[r2SCAN+U] triclinic V6O7F5 (space group P1): spin splitting between the valence band edges = 2.51 eV, opposite-spin conduction band edge above the CBM = 1.44 eV
[r2SCAN] rhombohedral Y3Ni7B2 (space group R-3m): spectral reflectance R(λ) at 450 nm = 52 %, spectral reflectance R(λ) at 550 nm = 53 %, spectral reflectance R(λ) at 633 nm = 56 %, spectral reflectance R(λ) at 650 nm = 57 %
[r2SCAN] cubic ZrCo4Al (space group F-43m): absorptive part of the interband relative permittivity at 3 eV = 18, absorptive part of the interband relative permittivity at 5 eV = 10
[r2SCAN+rVV10] C22H4F8O2 (space group P-1): C44 = 8.4 GPa, C55 = 14.1 GPa, C66 = 10.7 GPa, C14 = -1.2 GPa, C15 = 2.8 GPa, C16 = -5.7 GPa
[r2SCAN] La2AgZn3Ga4 (space group P-4m2): ρλ product along the least favorable axis = 22.8 ×10⁻¹⁶ Ω m²
[r2SCAN] orthorhombic CrFe14Ir (space group Cmmm): ωp = 4.25 eV, r.m.s. Fermi speed = 4.16 ×10⁵ m/s, resistivity–mean free path product (ρλ) = 13.3 ×10⁻¹⁶ Ω m², lowest plasma frequency ωp = 4.13 eV, largest principal plasma frequency = 4.47 eV, resistivity–mean free path product along the best axis = 12.6 ×10⁻¹⁶ Ω m²
[r2SCAN] trigonal Zr3C2N (space group P-3m1) (remark: metallic, and in good metals electrons carry most of the heat): carrier thermal conductivity at room temperature according to the Wiedemann–Franz law = 60 W/(m·K), ratio of bulk modulus to shear modulus = 1.32, compressional wave velocity = 8.45 km s⁻¹, vt = 5.18 km s⁻¹, mean acoustic wave velocity = 5.72 km s⁻¹, θ_Debye = 729 K, glass limit of κ_lat = 1.9 W/(m·K)
[r2SCAN] rhombohedral Mo2AlC (space group R3m): CIE L* = 75, CIELAB a* (+ red, − green) = 5, b* value = 5, CIELAB chroma C* = 7
[r2SCAN+rVV10] C20H30N8O8 (space group P-1): C11 = 16.3 GPa, C12 = 11.1 GPa, C13 = 5.5 GPa, C22 = 38.7 GPa, C23 = 5.9 GPa, C33 = 18.6 GPa
[r2SCAN+U] rhombohedral Mn2Fe3Sb(PO4)6 (space group R3): Bader volume averaged over Mn sites = 11.7 Å3, Bader volume averaged over Fe sites = 7.5 Å3, Bader volume averaged over Sb sites = 8.7 Å3, Bader volume averaged over P sites = 2.8 Å3, Bader volume averaged over O sites = 15.5 Å3
[r2SCAN + SOC] NaAc3Mn2O9 (space group P-3m1): orbital moment of Mn for c-axis magnetisation = -0.010 μ_B, Mn orbital magnetic moment (spin quantization axis along a) = -0.009 μ_B
[r2SCAN] La3Mg7Sn4 (space group C2/m): absorptive part of the interband relative permittivity at 0.5 eV = 51, absorptive part of the interband relative permittivity at 0.75 eV = 34, absorptive part of the interband relative permittivity at 1 eV = 32, absorptive part of the interband relative permittivity at 1.25 eV = 28, absorptive part of the interband relative permittivity at 1.5 eV = 25, absorptive part of the interband relative permittivity at 2 eV = 22
[r2SCAN] Sr2Au3Ga6 (space group P-62m): unscreened Drude plasma frequency ħω_p = 3.92 eV, unscreened plasma energy (minimum over polarisation directions) = 3.46 eV, energy of the lowest-lying plasmon = 12.46 eV, plasmonic quality factor −ε1/ε2 at 633 nm = 0.43, fraction of incident sunlight absorbed by an opaque specimen = 35 %, visible transmittance T_vis at a film thickness of 10 nm = 28 %
[r2SCAN+rVV10] tetragonal Cs2OsBr2Cl4 (space group I4/mmm): modulus of the Os atomic spin moment with SO coupling = 1.11 μ_B
[r2SCAN shifted to the HSE06 gap] tetragonal TbPaMoO6 (space group P42nm): refractive index perpendicular to the c axis at 589 nm = 2.40, index of refraction along c at a wavelength of 589 nm = 2.49
[r2SCAN] cubic RuRhGaSn (space group F-43m): real part of the dielectric function at 633 nm = 6.4, imaginary dielectric function ε2(633 nm) = 20
[r2SCAN] monoclinic K2MoO3(SeO3) (space group P21/c): Mo-site Vzz = 9.64 ×10²¹ V/m², molybdenum electric field gradient (EFG) asymmetry parameter = 0.52, abs(CQ) for Mo = 5.13 MHz, maximum molybdenum nuclear quadrupole resonance (NQR) frequency = 1.47 MHz, Se-site Vzz = -36.3 ×10²¹ V/m², selenium electric field gradient (EFG) asymmetry parameter = 0.27
[r2SCAN] hexagonal Sc6PtSe2 (space group P-62m): mean net atomic charge of Sc from Bader analysis = 1.19 e, mean net atomic charge of Pt from Bader analysis = -3.49 e, mean net atomic charge of Se from Bader analysis = -1.83 e
[r2SCAN shifted to the HSE06 gap] ZnV2O6 (space group C2/c): refractive index for 589 nm light polarised at an angle of 29° to the a-axis = 2.40, refractive index (589 nm, 57° from c) = 2.53, refractive index n along [010] at λ = 589 nm = 2.78
[r2SCAN+rVV10 shifted to the HSE06 gap] C5H5Br3GaN (space group P21/c): refractive index (589 nm, 14° from c) = 1.69, refractive index n along [010] at λ = 589 nm = 1.80, refractive index for 589 nm light polarised at an angle of 41° to the a-axis = 1.87
[r2SCAN] Ca6AgAl2 (space group Immm): Al–Al nearest-neighbor distance = 2.60 Å, Ca–Al nearest-neighbor distance = 3.15 Å, Ca–Ag nearest-neighbor distance = 3.29 Å
[r2SCAN+rVV10] NaTl3In4I8 (space group R-3m): ΔEf = -0.67 eV per atom
[r2SCAN] monoclinic La2GeSi (space group C2/m): La 5d PDOS per atom integrated over occupied states = 2.2, lanthanum 5d band centre (filled states only, Fermi level at zero) = -1.93 eV, La 4f PDOS per atom integrated over occupied states = 0.1, lanthanum 4f band centre (filled states only, Fermi level at zero) = -1.53 eV, Ge 4s PDOS per atom integrated over occupied states = 1.3, germanium 4s band centre (filled states only, Fermi level at zero) = -8.36 eV
[r2SCAN+U] triclinic K3Cu2HP4O14 (space group P-1): magnetic transition temperature (MFA) = 37 K, Weiss constant θ = -34 K, bandwidth of the spin-wave dispersion = 20 meV, fastest spin-wave speed = 15 km s⁻¹